Calculated properties

[DFT-r2SCAN] ordered Ga2Sn0.5Ge0.5S (I-4), (100) surface plane: surface energy γ = 0.63 J m-2
[DFT-HSE06] ordered Ba0.5Sr0.5ZrO3 (Pmn21): computed minimum direct band gap = 5.08 eV, computed band gap with SOC = 5.06 eV
[r2SCAN+rVV10] CsLaTe2 (C2/m): modulus of elasticity in shear = 14 GPa, modulus of elasticity = 36 GPa
[DFT-r2SCAN] Sc5Pd9ZnSn4 (I-4), (312) surface plane: surface energy γ = 1.26 J m-2
[r2SCAN+rVV10] ullmannite-type IrSbSe (P213): modulus of elasticity in shear = 92 GPa, modulus of elasticity = 229 GPa
[DFT-r2SCAN] Lu20Pa3HfZrAl15C32 (Cm): ΔEf = -0.56 eV/atom
[r2SCAN0] Rb2Y3BO4N2 (R-3m): magnetic moment = 0.00 μB/atom
[DFT-r2SCAN] Ge2SiN4 (P21/m), neutral vacant silicon site (VSi), Si-rich: ΔEf = 9.41 eV
[DFT-HSE06] Y3Al3V2O12 (Ia-3d): mean atomic volume = 11.3 A^3/atom
[DFT-r2SCAN] Hf3Si4AsTe (Cmcm): modulus of elasticity in shear = 78 GPa, modulus of elasticity = 191 GPa
[r2SCAN+D4] Ra2PO2N2H (P212121): computed band gap Eg = 3.78 eV
[r2SCAN+rVV10] YAlGeTe (P-3m1): magnetic moment = 0.00 μB/atom